Computed values

monoclinic zirconia [P21/c, monoclinic], zirconium-site vacancy complexed with a substitutional silicon impurity at the zirconium site, C1 geometry, q = -4 | r2SCAN meta-GGA | average distance between the defect Si atom and 2 neighboring O atoms 1.582 Å | total magnetic moment (spin contribution) 0 μ_B
HfZrO4 [Pc], Si on Hf's site next to a vacancy of O, polar orthorhombic phase, Hf and Zr in alternate (001) planes, charge -2, at a 3-fold site of O, C1 symmetry | PBEsol at r2SCAN's lattice | average distance between the defect Si atom and 2 neighboring O atoms 1.747 Å